Simulation summary

DFT (r2SCAN) gives P substituting for Co at the Σ11 (113)[1-10] symmetric tilt grain boundary in fluorite CoSi2 (substituting on the most compressed Co site, one solute atom per 0.94 nm²) (remark: not checked against measurements) a ΔE_seg from a substitutional site in bulk CoSi2 (negative = attractive) of 1.85 eV.